First-principles data

r2SCAN+D3(BJ) gives P on the S site (PS) (site 6 of 10) in trigonal ZrTi2Sn2S10 (P3m1) (1-in-30 replacement) a substitution energy of 2.54 eV.

PET-MAD-S 1.6 (machine-learned potential) gives Si on the Ga site (SiGa) in hexagonal YCu3Ga2 (P6_3/mmc) (1-in-12 replacement) a substitution energy of -0.26 eV.

r2SCAN+D3(BJ) gives Si substituting for C in Y2CSe (P63/mmc) (1 in 8) a substitution energy of 0.84 eV.

r2SCAN predicts that Bi on the Te site (BiTe) in monoclinic AuCuTeSe3 (P2_1/m) (1-in-8 replacement) has a substitution energy of 0.79 eV.

r2SCAN+rVV10 predicts that Pt substituting for Si in Fe3Si (Fm-3m) (1 in 8) (remark: doubtful: it includes the strain energy of another functional's geometry) has a substitution energy of 0.76 eV.

LDA predicts that Na on the Li site (NaLi) (site 2 of 3) in rhombohedral Li7TaO6 (R3) (1-in-14 replacement) (remark: doubtful: it includes the strain energy of another functional's geometry) has a substitution energy of 1.36 eV.

LDA gives Hg substituting for Sb (site 2 of 3) in Ge2BiSb3Te8 (Cm) (1 in 9) (remark: doubtful: it includes the strain energy of another functional's geometry) a substitution energy of 0.14 eV.

PET-MAD-S 1.6 (machine-learned potential) gives Cl substituting for C in tetragonal YC2 (I4/mmm) (1 in 16) a substitution energy of 1.21 eV.

r2SCAN+rVV10 gives Ru on the Ir site (RuIr) in monoclinic FeIr4Co3 (C2/m) (1-in-16 replacement) (remark: doubtful: it includes the strain energy of another functional's geometry) a substitution energy of 0.41 eV.

HSE06+D3(BJ) predicts that Bi substituting for Sn in HfSnS2Se2 (P-3m1) (1 in 4) (remark: doubtful: it includes the strain energy of another functional's geometry) has a substitution energy of 1.61 eV.

optB88-vdW gives Sr substituting for Nb in D022 NbPd3 (I4/mmm) (1 in 9) (remark: doubtful: it includes the strain energy of another functional's geometry) a substitution energy of 0.38 eV.

HSE06+D3(BJ) gives Hf on the Bi site (HfBi) (3-fold site) in orthorhombic Bi2TeO5 (Aem2) (1-in-8 replacement) (remark: doubtful: it includes the strain energy of another functional's geometry) a substitution energy of -5.06 eV.